{"compound": "CsAlAsH", "space_group": "P3m1, #156", "system": "+2.4% biaxial strain parallel to (0001), zero out-of-plane strain", "method": "GGA-PBEsol", "average electron effective mass [m0]": 0.16}
{"compound": "RbMg₄As₃", "space_group": "P4/mmm, #123", "method": "GGA-PBEsol", "average electron effective mass [m0]": 0.36}
{"compound": "Ni2SiO4", "space_group": "Fd-3m", "method": "GGA-PBEsol", "average electron effective mass [m0]": 0.96}
{"compound": "Cs₂HgSe₂", "space_group": "C2/m, #12", "system": "in the Cs₂HgPo₂ lattice", "method": "AM05", "remark": "doubtful: a control may not isolate what it is meant to, or may not be quite as described", "average electron effective mass [m0]": 0.39}
{"compound": "C₂₀H₁₀N₄O₂", "space_group": "P1̄, #2", "system": "P = 1 GPa", "method": "r2SCAN+rVV10", "average electron effective mass [m0]": 1.66}
{"compound": "C11H12FIN4O3", "space_group": "P1", "system": "at 0.5 GPa", "method": "r2SCAN+D3(BJ)", "average electron effective mass [m0]": 1.76}
{"compound": "CdInGaGeN₄", "space_group": "I4̄, #82", "system": "-1% axial strain in the [100] direction", "method": "LAK", "average electron effective mass [m0]": 0.14}
{"compound": "AgBi₃O₆", "space_group": "P2/m, #10", "system": "in the CuBi₃O₆ lattice", "method": "mBJ", "remark": "doubtful", "average electron effective mass [m0]": 1.75}
{"compound": "pyrite-type SnO₂", "space_group": "Pa3̄, #205", "system": "strained +3.38% in shear between [110] and [001]", "lab value": "unstrained SnO2 (P42/mnm): electron mass 0.3 m_e (density-of-states)", "method": "HSE", "average electron effective mass [m0]": 0.19}
{"compound": "SnMg₂F₆", "space_group": "P6̄2m, #189", "method": "SCAN", "average electron effective mass [m0]": 0.62}
{"compound": "BTe", "space_group": "Fmm2, #42", "method": "rev-vdW-DF2", "remark": "doubtful", "average electron effective mass [m0]": 0.30}
{"compound": "ordered BeSn₀.₅Ge₀.₅As₂", "space_group": "I4̄, #82", "method": "GGA-PBEsol", "average electron effective mass [m0]": 0.29}
{"compound": "Al₄ZrGeS₁₀", "space_group": "Amm2, #38", "system": "-1% (100) biaxial strain", "method": "GLLB-SC", "remark": "doubtful", "average electron effective mass [m0]": 1.08}
{"compound": "C13H10N4O5", "space_group": "C2", "system": "+1.5% biaxial strain in the (010) plane", "method": "HISS", "average electron effective mass [m0]": 3.52}
{"compound": "MgGeN₂", "space_group": "R3̄m, #166", "method": "GGA-PBEsol", "average electron effective mass [m0]": 0.39}
{"compound": "HfZrSeO₅", "space_group": "Pm, #6", "system": "-1% axial strain in the [010] direction", "method": "MVS", "remark": "doubtful: the differences between the cells may be largely numerical noise or rounding", "average electron effective mass [m0]": 0.58}